First-principles data

With r²SCAN+rVV10 shifted to the HSE06 gap, we obtain for C8H18Br4Si2 (P-1) a direct-transition absorption onset at α = 1 × 10⁴ cm⁻¹ of 5.00 eV, a calculated E_onset − Eg of 0.03 eV, a direct-transition absorption onset at α = 10 × 10⁴ cm⁻¹ of 6.12 eV, a direct absorption coefficient at 589 nm of 0.00 per μm and a photovoltaic efficiency limit of a 0.5 μm film from direct optical transitions of 0.0 %.
Calculations on ErAgW2O8 (C2/m) with r²SCAN shifted to the HSE06 gap (remark: 4f levels left out) yield a direct-transition absorption onset at α = 1 × 10⁴ cm⁻¹ of 4.75 eV, a calculated E_onset − Eg of 0.25 eV, a direct-transition absorption onset at α = 10 × 10⁴ cm⁻¹ of 5.01 eV, a direct absorption coefficient at 589 nm of 0.00 per μm and a photovoltaic efficiency limit of a 0.5 μm film from direct optical transitions of 0.0 %.
Calculations on K2MgSnS4 (I-4) with r²SCAN+rVV10 shifted to the HSE06 gap yield a direct-transition absorption onset at α = 1 × 10⁴ cm⁻¹ of 3.65 eV, a calculated E_onset − Eg of 0.07 eV, a direct-transition absorption onset at α = 10 × 10⁴ cm⁻¹ of 4.17 eV, a direct absorption coefficient at 589 nm of 0.00 per μm and a photovoltaic efficiency limit of a 0.5 μm film from direct optical transitions of 0.7 %.
Calculations on CsAgGa2Cl8 (P-3) with r²SCAN+rVV10 shifted to the HSE06 gap yield a direct-transition absorption onset at α = 1 × 10⁴ cm⁻¹ of 5.30 eV, a calculated E_onset − Eg of 0.64 eV, a direct-transition absorption onset at α = 10 × 10⁴ cm⁻¹ of 5.72 eV, a direct absorption coefficient at 589 nm of 0.00 per μm and a photovoltaic efficiency limit of a 0.5 μm film from direct optical transitions of 0.0 %.